r2SCAN meta-GGA run on diamond (carbon), point defect Zn_{i}, neutral finished: on-site force constant of Zn along the softest direction = 33.3 eV/Å², intermediate principal on-site spring constant k_mid of zinc = 34.4 eV/Å², on-site force constant of Zn along the stiffest direction = 54.9 eV/Å²
HSE06 hybrid DFT run on alpha-gallium oxide (R-3c), point defect Zn_{Ga}, charge -1 finished: on-site force constant of Zn along the softest direction = 7.6 eV/Å², intermediate principal on-site spring constant k_mid of zinc = 13.4 eV/Å², on-site force constant of Zn along the stiffest direction = 13.4 eV/Å²